Simulation summary

| Compound | Case | Method | Remark | +2/0 trap level above the valence band edge of 4H-SiC [eV] |
|---|---|---|---|---|
| a C vacancy near the interface of nitrided SiO2 on the polar faces of 4H-SiC | 0.8 Å into the 4H-SiC from interface 2, the C face, (000-1), of 4H-SiC against nitrided SiO2, at a site bonded to 1 O + 3 Si | TASK | one site in one model; the defect moves or rebonds away from this site; the same calculation in HSE06 missed its lab check | 0.56 |